Computed values

| formula | space group | functional | formation energy from the elements [eV/atom] |
|---|---|---|---|
| RhK₃F₆ | Fm3̄m | r²SCAN | -2.59 |
| InCeCs₂I₆ | Fm3̄m | r²SCAN+U | -1.50 |
| Pb₂CaTeO₆ | R3̄ | r²SCAN | -1.73 |
| Cs2Co2O5 | Cmcm | r²SCAN+U | -1.21 |
| Fe₂MnTeSe₃ | P1 | r²SCAN | -0.41 |
| Ag₃Sc | Pm3̄m | r²SCAN | -0.06 |
| Cu₃YSr₆ | P3̄m1 | r²SCAN | -0.10 |
| AlCrVZr | F4̄3m | r²SCAN+rVV10 | -0.32 |
| Ni₃Se₂S₄ | P2₁/c | r²SCAN | -0.30 |
| phospham (PN₂H) | C2 | GGA-PBE | -0.31 |
| RbRu2P2 | I4/mmm | r²SCAN | -0.73 |
| AgScP2S6 | P-31c | GGA-PBE | -0.67 |
| CuMn₃LiP₃ | Pmn2₁ | r²SCAN | -0.51 |
| KB₂F₇ | Pa3̄ | r²SCAN | -3.12 |
| laffittite (HgAgAsS₃) | - | GGA-PBE | -0.13 |
| FePdCl6 | C2 | r²SCAN+U | -0.80 |
| NiV₃Sb₄ | Pma2 | r²SCAN | -0.24 |
| TlSbO₂ | Imma | HSE06+D3 | -1.04 |
| Mn₆Mg₂CaP₆ | R3̄ | r²SCAN+rVV10 | -0.74 |
| Co₃Ti₂Si | R3̄m | r²SCAN | -0.48 |
| ZnAuPd₂ | P4/mmm | r²SCAN | -0.40 |
| Au₃CsSe₂ | P3̄m1 | r²SCAN | -0.54 |
| Fe₅TiSi₄ | Immm | GGA-PBE | -0.58 |
| ReNbS₂Br₂ | Imm2 | r²SCAN+rVV10 | -0.89 |